Relaxed structures from a DFT study of CHOH adsorbed on Hf/N-terminated HfN(100)

They can include metastable forms and reference structures, such as a clean host or a free molecule. Learned potentials proposed many of the starting structures, and made any amorphous part.

A slab (CH2Hf40N40O), relaxed in rev-vdW-DF2 with the first 40 atoms held:
84
Lattice="10.1277 0 0 0 10.1277 0 0 0 22.5" pbc="T T F"
N 0.01 0 6
Hf 5.074 0 6
N 3.048 1.013 6
Hf 8.112 1.013 6
Hf 1.023 2.026 6
N 6.087 2.026 6
Hf 4.061 3.038 6
N 9.125 3.038 6
N 2.035 4.051 6
Hf 7.099 4.051 6
Hf 0.01 5.064 6
N 5.074 5.064 6
Hf 3.048 6.077 6
N 8.112 6.077 6
N 1.023 7.089 6
Hf 6.087 7.089 6
N 4.061 8.102 6
Hf 9.125 8.102 6
Hf 2.035 9.115 6
N 7.099 9.115 6
Hf 0.01 0 8.265
N 5.074 0 8.265
Hf 3.048 1.013 8.265
N 8.112 1.013 8.265
N 1.023 2.026 8.265
Hf 6.087 2.026 8.265
N 4.061 3.038 8.265
Hf 9.125 3.038 8.265
Hf 2.035 4.051 8.265
N 7.099 4.051 8.265
N 0.01 5.064 8.265
Hf 5.074 5.064 8.265
N 3.048 6.077 8.265
Hf 8.112 6.077 8.265
Hf 1.023 7.089 8.265
N 6.087 7.089 8.265
Hf 4.061 8.102 8.265
N 9.125 8.102 8.265
N 2.035 9.115 8.265
Hf 7.099 9.115 8.265
Hf 8.114 1.024 10.513
Hf 1.049 2.01 10.533
Hf 4.047 3.015 10.534
N 9.135 3.028 10.544
Hf 7.103 4.068 10.524
Hf 0.007 5.05 10.534
Hf 3.058 6.092 10.529
N 8.105 6.089 10.544
Hf 6.066 7.102 10.534
Hf 9.124 8.093 10.517
Hf 2.062 9.129 10.5
Hf 5.04 10.119 10.524
N 3.049 1.008 10.609
N 6.087 2.03 10.559
N 2.035 4.055 10.576
N 5.072 5.058 10.575
N 1.023 7.088 10.559
N 4.06 8.103 10.621
N 7.096 9.121 10.561
N 0.013 10.124 10.561
Hf 10.12 0.002 12.7
N 5.205 0.066 12.692
Hf 6.108 2.046 12.702
Hf 9.121 3.054 12.7
Hf 2.03 4.03 12.725
Hf 5.082 5.08 12.722
Hf 8.122 6.069 12.703
Hf 1.007 7.078 12.702
N 1.935 9.089 12.68
Hf 7.12 9.117 12.701
N 8.117 1.016 12.843
N 1.039 2.007 12.843
N 4.057 3.024 12.837
N 3.043 6.058 12.821
N 9.127 8.103 12.848
N 7.095 4.062 12.861
N 0.02 5.057 12.866
N 6.067 7.11 12.86
Hf 4.021 8.153 12.921
Hf 3.064 0.903 12.963
C 3.613 9.655 14.66
O 2.933 8.377 15.054
H 4.558 9.693 15.237
H 3.396 8.002 15.825

A slab (CH2Hf40N40O), relaxed in rev-vdW-DF2 with the first 40 atoms held:
84
Lattice="10.1277 0 0 0 10.1277 0 0 0 22.5" pbc="T T F"
N 0.01 0 6
Hf 5.074 0 6
N 3.048 1.013 6
Hf 8.112 1.013 6
Hf 1.023 2.026 6
N 6.087 2.026 6
Hf 4.061 3.038 6
N 9.125 3.038 6
N 2.035 4.051 6
Hf 7.099 4.051 6
Hf 0.01 5.064 6
N 5.074 5.064 6
Hf 3.048 6.077 6
N 8.112 6.077 6
N 1.023 7.089 6
Hf 6.087 7.089 6
N 4.061 8.102 6
Hf 9.125 8.102 6
Hf 2.035 9.115 6
N 7.099 9.115 6
Hf 0.01 0 8.265
N 5.074 0 8.265
Hf 3.048 1.013 8.265
N 8.112 1.013 8.265
N 1.023 2.026 8.265
Hf 6.087 2.026 8.265
N 4.061 3.038 8.265
Hf 9.125 3.038 8.265
Hf 2.035 4.051 8.265
N 7.099 4.051 8.265
N 0.01 5.064 8.265
Hf 5.074 5.064 8.265
N 3.048 6.077 8.265
Hf 8.112 6.077 8.265
Hf 1.023 7.089 8.265
N 6.087 7.089 8.265
Hf 4.061 8.102 8.265
N 9.125 8.102 8.265
N 2.035 9.115 8.265
Hf 7.099 9.115 8.265
Hf 8.088 0.99 10.516
Hf 1.017 2.03 10.525
Hf 4.067 3.037 10.53
N 2.039 4.05 10.546
Hf 7.089 4.041 10.526
Hf 0.017 5.069 10.525
Hf 3.054 6.072 10.533
Hf 6.101 7.107 10.526
Hf 9.106 8.11 10.524
Hf 2.035 9.111 10.528
Hf 5.103 10.124 10.515
N 0.002 0.002 10.574
N 3.056 1.007 10.562
N 6.086 2.023 10.585
N 9.116 3.031 10.56
N 5.081 5.069 10.567
N 8.112 6.074 10.569
N 1.019 7.093 10.56
N 4.068 8.108 10.575
N 7.1 9.114 10.576
N 5.037 0.018 12.724
Hf 3.033 1.018 12.705
N 8.13 1.048 12.722
Hf 9.134 3.046 12.702
Hf 2.034 4.052 12.708
Hf 5.069 5.057 12.717
Hf 8.12 6.071 12.716
Hf 1.034 7.088 12.713
Hf 4.065 8.102 12.729
Hf 0.006 10.124 12.727
Hf 6.09 2.004 12.817
N 6.086 7.067 12.829
N 9.136 8.086 12.832
N 1.014 2.025 12.853
N 4.057 3.029 12.861
N 7.107 4.049 12.851
N 0.014 5.068 12.852
N 3.057 6.076 12.862
N 2.037 9.117 12.853
Hf 7.1 9.116 12.974
O 6.379 1.161 14.948
C 6.838 9.897 14.994
H 6.231 1.536 15.835
H 6.938 9.616 16.054

A slab (CH2Hf40N40O), relaxed in rev-vdW-DF2 with the first 40 atoms held:
84
Lattice="10.1277 0 0 0 10.1277 0 0 0 22.5" pbc="T T F"
N 0.01 0 6
Hf 5.074 0 6
N 3.048 1.013 6
Hf 8.112 1.013 6
Hf 1.023 2.026 6
N 6.087 2.026 6
Hf 4.061 3.038 6
N 9.125 3.038 6
N 2.035 4.051 6
Hf 7.099 4.051 6
Hf 0.01 5.064 6
N 5.074 5.064 6
Hf 3.048 6.077 6
N 8.112 6.077 6
N 1.023 7.089 6
Hf 6.087 7.089 6
N 4.061 8.102 6
Hf 9.125 8.102 6
Hf 2.035 9.115 6
N 7.099 9.115 6
Hf 0.01 0 8.265
N 5.074 0 8.265
Hf 3.048 1.013 8.265
N 8.112 1.013 8.265
N 1.023 2.026 8.265
Hf 6.087 2.026 8.265
N 4.061 3.038 8.265
Hf 9.125 3.038 8.265
Hf 2.035 4.051 8.265
N 7.099 4.051 8.265
N 0.01 5.064 8.265
Hf 5.074 5.064 8.265
N 3.048 6.077 8.265
Hf 8.112 6.077 8.265
Hf 1.023 7.089 8.265
N 6.087 7.089 8.265
Hf 4.061 8.102 8.265
N 9.125 8.102 8.265
N 2.035 9.115 8.265
Hf 7.099 9.115 8.265
Hf 5.062 0.037 10.523
Hf 8.089 1.028 10.533
Hf 1.042 2.015 10.532
Hf 4.072 3.013 10.514
Hf 7.08 4.025 10.533
Hf 10.123 5.068 10.531
Hf 3.041 6.077 10.515
N 8.102 6.068 10.544
N 1.036 7.1 10.541
Hf 6.098 7.085 10.512
Hf 9.143 8.101 10.522
Hf 2.05 9.14 10.533
N 0.004 0.003 10.572
N 3.049 1.015 10.623
N 6.083 2.026 10.606
N 9.128 3.04 10.574
N 2.034 4.051 10.553
N 5.069 5.06 10.568
N 4.068 8.105 10.559
N 7.103 9.113 10.556
Hf 9.105 3.047 12.724
N 4.028 3.136 12.723
Hf 2.006 4.082 12.691
Hf 5.076 5.084 12.71
Hf 8.129 6.081 12.7
Hf 1.015 7.084 12.698
Hf 4.063 8.08 12.697
Hf 7.119 9.093 12.698
N 5.142 9.989 12.677
Hf 0.028 10.125 12.718
N 8.105 1.015 12.835
N 1.006 2.034 12.825
N 7.082 4.037 12.842
N 3.046 6.081 12.841
N 6.09 7.085 12.841
Hf 3.115 1.046 12.941
N -0.001 5.059 12.864
N 9.137 8.109 12.857
N 2.057 9.135 12.855
Hf 5.992 1.999 12.956
C 4.657 1.37 14.656
H 4.705 0.38 15.147
H 3.461 2.902 15.059
O 3.393 1.93 15.154

A slab (CH2Hf40N40O), relaxed in rev-vdW-DF2 with the first 40 atoms held:
84
Lattice="10.1277 0 0 0 10.1277 0 0 0 22.5" pbc="T T F"
N 0.01 0 6
Hf 5.074 0 6
N 3.048 1.013 6
Hf 8.112 1.013 6
Hf 1.023 2.026 6
N 6.087 2.026 6
Hf 4.061 3.038 6
N 9.125 3.038 6
N 2.035 4.051 6
Hf 7.099 4.051 6
Hf 0.01 5.064 6
N 5.074 5.064 6
Hf 3.048 6.077 6
N 8.112 6.077 6
N 1.023 7.089 6
Hf 6.087 7.089 6
N 4.061 8.102 6
Hf 9.125 8.102 6
Hf 2.035 9.115 6
N 7.099 9.115 6
Hf 0.01 0 8.265
N 5.074 0 8.265
Hf 3.048 1.013 8.265
N 8.112 1.013 8.265
N 1.023 2.026 8.265
Hf 6.087 2.026 8.265
N 4.061 3.038 8.265
Hf 9.125 3.038 8.265
Hf 2.035 4.051 8.265
N 7.099 4.051 8.265
N 0.01 5.064 8.265
Hf 5.074 5.064 8.265
N 3.048 6.077 8.265
Hf 8.112 6.077 8.265
Hf 1.023 7.089 8.265
N 6.087 7.089 8.265
Hf 4.061 8.102 8.265
N 9.125 8.102 8.265
N 2.035 9.115 8.265
Hf 7.099 9.115 8.265
Hf 5.056 0.005 10.532
Hf 8.118 1.002 10.523
Hf 1.028 2.007 10.534
Hf 4.06 3.038 10.514
Hf 7.1 4.045 10.511
Hf 0.018 5.072 10.53
N 5.079 5.057 10.546
Hf 3.046 6.085 10.537
N 1.025 7.095 10.54
Hf 6.079 7.087 10.531
N 4.06 8.107 10.536
Hf 9.142 8.113 10.535
N 7.093 9.111 10.546
N 0.012 0.002 10.555
N 3.046 1.014 10.567
N 6.089 2.026 10.552
N 9.129 3.04 10.556
N 2.034 4.043 10.553
N 8.109 6.076 10.551
Hf 2.037 9.125 10.557
Hf 6.111 2.018 12.706
Hf 9.13 3.056 12.709
Hf 2.035 4.058 12.706
Hf 5.072 5.046 12.703
Hf 8.101 6.078 12.708
Hf 0.992 7.008 12.699
Hf 4.138 8.038 12.69
Hf 7.092 9.105 12.699
Hf 10.035 0.024 12.76
Hf 3.099 1.085 12.787
N 1.013 2.031 12.808
N 4.073 3.04 12.848
N 7.097 4.049 12.837
N 9.126 8.085 12.84
N 5.077 10.114 12.838
N 8.104 1.015 12.864
N 10.127 5.046 12.861
N 3.052 6.072 12.868
N 6.101 7.073 12.863
N 2.042 9.056 12.97
C 2.228 9.726 14.268
O 0.822 9.967 14.842
H 2.704 9.06 15.018
H 0.868 0.713 15.276

A slab (CH2Hf40N40O), relaxed in rev-vdW-DF2 with the first 40 atoms held:
84
Lattice="10.1277 0 0 0 10.1277 0 0 0 22.5" pbc="T T F"
N 0.01 0 6
Hf 5.074 0 6
N 3.048 1.013 6
Hf 8.112 1.013 6
Hf 1.023 2.026 6
N 6.087 2.026 6
Hf 4.061 3.038 6
N 9.125 3.038 6
N 2.035 4.051 6
Hf 7.099 4.051 6
Hf 0.01 5.064 6
N 5.074 5.064 6
Hf 3.048 6.077 6
N 8.112 6.077 6
N 1.023 7.089 6
Hf 6.087 7.089 6
N 4.061 8.102 6
Hf 9.125 8.102 6
Hf 2.035 9.115 6
N 7.099 9.115 6
Hf 0.01 0 8.265
N 5.074 0 8.265
Hf 3.048 1.013 8.265
N 8.112 1.013 8.265
N 1.023 2.026 8.265
Hf 6.087 2.026 8.265
N 4.061 3.038 8.265
Hf 9.125 3.038 8.265
Hf 2.035 4.051 8.265
N 7.099 4.051 8.265
N 0.01 5.064 8.265
Hf 5.074 5.064 8.265
N 3.048 6.077 8.265
Hf 8.112 6.077 8.265
Hf 1.023 7.089 8.265
N 6.087 7.089 8.265
Hf 4.061 8.102 8.265
N 9.125 8.102 8.265
N 2.035 9.115 8.265
Hf 7.099 9.115 8.265
Hf 8.095 0.988 10.528
Hf 1.01 2.026 10.531
Hf 4.053 3.037 10.509
N 9.114 3.033 10.549
Hf 7.104 4.048 10.508
N 2.048 4.06 10.543
Hf 0.029 5.069 10.525
Hf 3.063 6.106 10.534
Hf 6.078 7.127 10.523
Hf 9.11 8.116 10.539
Hf 2.055 9.101 10.538
Hf 5.077 10.099 10.514
N 0.015 0.002 10.57
N 3.045 1.011 10.567
N 6.082 2.02 10.553
N 5.076 5.066 10.556
N 8.115 6.077 10.56
N 1.018 7.093 10.567
N 4.062 8.109 10.606
N 7.1 9.112 10.623
Hf 10.125 0.012 12.722
N 5.038 0.099 12.723
Hf 3.026 1.04 12.712
Hf 6.092 2.049 12.687
Hf 9.142 3.044 12.701
Hf 2.02 4.044 12.698
Hf 5.065 5.049 12.697
Hf 8.129 6.048 12.698
N 6.121 6.94 12.679
Hf 1.04 7.087 12.72
N 8.109 1.022 12.82
N 4.057 3.043 12.834
N 7.104 4.049 12.834
N 3.062 6.094 12.836
N 2.045 9.112 12.848
N 1.015 2.019 12.867
N 0.021 5.072 12.861
N 9.108 8.104 12.857
Hf 7.03 9.097 12.943
Hf 4.152 8.145 12.957
C 5.599 8.438 14.655
H 5.647 0.254 15.073
H 6.152 7.615 15.145
O 6.28 9.641 15.158
